First-principles data

Cs3NaMnCl6 [#167] by r²SCAN+U+rVV10 => heat of formation -2.11 eV per atom
Ca4AuZn [#123] by DFT (r2SCAN) => heat of formation -0.38 eV per atom
Li2TiV2O6 [P-1] by r²SCAN+U => heat of formation -2.67 eV per atom
AuPSe4 [#2] by r²SCAN+rVV10 => heat of formation -0.07 eV per atom